DFT results

When HfCl4 adsorbed on a full inhibitor layer of 1,2,4-triazole (bound by triazole + OH* → C2H2N3* + H2O; 4.2 per nm²), less one molecule per cell, on amorphous HfO2 surface bearing 6.7 OH groups per nm² (1.19 nm² cell) is calculated with transition-state theory on HSE06-D3(BJ)//r2SCAN+rVV10 (remark: not checked against measurements; one patch of a glass that a learned potential made; the adsorbed precursor has a lower state, perhaps behind a barrier; with estimated vibrations), the E_a(molecular desorption, 250 °C) in the Arrhenius rate law is 1.51 eV, the base-10 logarithm of the rate constant for desorption of the intact molecule in s⁻¹ at 150 °C is -0.4, the base-10 logarithm of the rate constant for desorption of the intact molecule in s⁻¹ at 250 °C is 3.0 and the base-10 logarithm of the rate constant for desorption of the intact molecule in s⁻¹ at 350 °C is 5.3. When methoxo(methyl)bis(methylcyclopentadienyl)hafnium adsorbed on a full inhibitor layer of aniline (bound by aniline → C6H6N* + ½ H2; 2.7 per nm²), less one molecule per cell, on clean W(110) (1.48 nm² cell) is calculated with transition-state theory on r2SCAN+rVV10 (remark: not checked against measurements; with estimated vibrations), the E_a(molecular desorption, 250 °C) in the Arrhenius rate law is 1.11 eV, the log10 of the pre-exponential factor for molecular desorption in s⁻¹ at 250 °C is 18.8, the base-10 logarithm of the rate constant for desorption of the intact molecule in s⁻¹ at 150 °C is 5.5, the base-10 logarithm of the rate constant for desorption of the intact molecule in s⁻¹ at 250 °C is 8.0 and the base-10 logarithm of the rate constant for desorption of the intact molecule in s⁻¹ at 350 °C is 9.7.